{"compound": "AlGaPN", "space_group": "Pm, #6", "method": "MACE-MPA-0 (machine-learned potential)", "shear modulus (Hill average) [GPa]": 52.85, "Young's modulus (Hill average) [GPa]": 135.2, "Poisson's ratio (Hill average)": 0.279, "Vickers hardness (empirical estimate) [GPa]": 7.980, "longitudinal speed of sound in a polycrystal [km/s]": 6.683, "transverse speed of sound in a polycrystal [km/s]": 3.702}
{"compound": "Ga4As3Sb", "space_group": "Amm2, #38", "method": "PET-OMat-S (machine-learned potential)", "shear modulus (Hill average) [GPa]": 34.28, "Young's modulus (Hill average) [GPa]": 84.78, "Poisson's ratio (Hill average)": 0.237, "Vickers hardness (empirical estimate) [GPa]": 5.177, "longitudinal speed of sound in a polycrystal [km/s]": 4.406, "transverse speed of sound in a polycrystal [km/s]": 2.588}